Calculated properties

| compound | symmetry | theory | remark | formation energy [eV/atom] |
|---|---|---|---|---|
| NbMo | R-3m, No. 166 | SCAN | doubtful: it includes the strain energy of another functional's geometry | 0.3 |